Within DFT (PBEsol), the band of the antisymmetric deformation of CH3 bonded to O (2 modes per cell) at the reacting site before the step OMe* → H2C=O* + H* (earlier: OMe is adsorbed alone) on Ru(0001) (clean) (1.0 nm² cell) (remark: such values missed their lab check in r2SCAN+rVV10) is found to have an intensity-weighted ⟨ν̃_harm⟩ of 1400 cm^-1.
The band of the bend of CH bonded to two C and Ru (mixed with the C-C stretch of CH bonded to two C and Ru; the 4th highest in wavenumber of 5 such; 2 modes per cell) at the reacting site before the step O-Ru(C5H5)* + HCOOH → O-Ru(O2CH)* + CpH (earlier: RuCp2 binds at O-H and loses Cp as CpH) on Q³ α-cristobalite SiO$_{2}$(101) surface (4.9 SiOH nm⁻²) (1.6 nm² cell) was studied in DFT (PBEsol) (remark: such values missed their lab check in r2SCAN+rVV10), where its intensity-weighted ⟨ν̃_harm⟩ equals 972 cm^-1.
N on O's site next to N on O's site in wurtzite ZnO (P63mc) (charge -1, Cs symmetry, local vibrational mode: the 2nd highest of 3, shared by the defect's N and N) was studied in RPBE at r2SCAN's lattice (remark: its lab check passed, but had no case like this; may lie within the host's longitudinal optical band), where its harmonic vibrational wavenumber equals 605 cm^-1.
Within DFT (PBEsol), the band of the bend of OH bonded to Ga and W (the 3rd highest in wavenumber of 3 such; one mode per cell) at the reacting site after the step O-WF5* + H2O → O-WF4(OH)* + HF (earlier: WF6 binds at O-H and loses F as HF) on OH-terminated amorphous InGaZnO$_{4}$ (6.9 OH nm⁻²) (1.2 nm² cell) (remark: such values missed their lab check in r2SCAN+rVV10; one small patch, and a learned potential made the glass; the product may have lower forms) is found to have an ω$_{harm}$ of 501 cm^-1.
Within PBEsol at r2SCAN's lattice, a Cl–H defect pair ($\mathrm{Cl_{O}}$–$\mathrm{H_{i}}$) in m-zirconium(IV) oxide (charge -1, at a 3-fold site of O, C1 symmetry, local vibrational mode: the 3rd highest of 3) is found to have a harmonic mode frequency ω (72-site supercell, Brillouin zone sampled at one point) of 854 cm^-1.
Within DFT (PBEsol), the band of the bend of NH bonded to two Si (one mode per cell) at the reacting site before the step N-HfCl3* + N2H4 → N-HfCl2(NHNH2)* + HCl (earlier: HfCl4 binds at N-H and loses Cl as HCl) on NH$_{2}$/NH-terminated β-Si$_{3}$N$_{4}$(0001) (6.0 NH$_{2}$ nm⁻², 6.0 NH nm⁻²) (1.5 nm² cell) (remark: such values missed their lab check in r2SCAN+rVV10) is found to have an ω$_{harm}$ of 1187 cm^-1.
Within RPBE at r2SCAN's lattice, a C–vacancy defect pair ($\mathrm{C_{O}}$–$\mathrm{V_{O}}$) in ferroelectric orthorhombic hafnium(IV) oxide (charge -2, at a 4-fold site of O, C1 symmetry, local vibrational mode: the only one) (remark: its lab check passed, but had no case like this; may lie within the host's longitudinal optical band) is found to have a harmonic vibrational wavenumber of 835 cm^-1.
A B–Li defect pair ($\mathrm{B_{Ga}}$–$\mathrm{Li_{i}}$) in wurtzite gallium mononitride (charge +1, Cs symmetry, local vibrational mode: the 3rd highest of 9, in a phonon gap) was studied in HSE06 at r2SCAN's lattice (remark: its lab check passed, but had no case like this), where its harmonic vibrational wavenumber equals 522 cm^-1.
The band of the rock of CH3 bonded to Al and Ir (the lower in wavenumber of 2 such; one mode per cell) at the reacting site before the step Cl* + AlMe2* → AlMe2Cl (earlier: AlMe2Cl monomer dissociates at its bond to Cl) on bare Ir(111) (1.0 nm² cell) was studied in rev-vdW-DF2 (remark: such values missed their lab check in r2SCAN+rVV10), where its ω$_{harm}$ equals 691 cm^-1.
The band of the bend of OH bonded to three La (the 4th highest in wavenumber of 4 such; one mode per cell) at the reacting site before the step O-H* + HfCl4 → O-HfCl3* + HCl on hydroxyl-covered (0001) facet of hexagonal-phase La$_{2}$O$_{3}$ (10.0 OH/nm²) (1.2 nm² cell) was studied in DFT (PBEsol) (remark: such values missed their lab check in r2SCAN+rVV10; one of several forms of this termination), where its ω$_{harm}$ equals 514 cm^-1.
Within HSE06 at r2SCAN's lattice, a B–Si defect pair ($\mathrm{B_{Al}}$–$\mathrm{Si_{Al}}$) in wurtzite aluminium nitride (charge 0, C1 symmetry, local vibrational mode: the 3rd highest of 3, mostly of atoms other than the defect's B and Si, in a phonon gap) (remark: its lab check passed, but had no case like this) is found to have a harmonic vibrational wavenumber of 601 cm^-1.
Within r2SCAN meta-GGA, a Ti–H defect pair ($\mathrm{Ti_{Mo}}$–$\mathrm{H_{i}}$) in 2H-moly disulfide (P6$_{3}$/mmc, No. 194) (2H polytype, at the measured lattice, charge -1, Cs symmetry, local vibrational mode: the 2nd highest of 3, a bend or wag of H across its bond to S) (remark: the structure may be metastable in r2SCAN) is found to have a harmonic vibrational wavenumber of 573 cm^-1 and a harmonic frequency with ³⁴S substituted for ³²S at a site 1.35 Å from the defect's H of 570 cm^-1.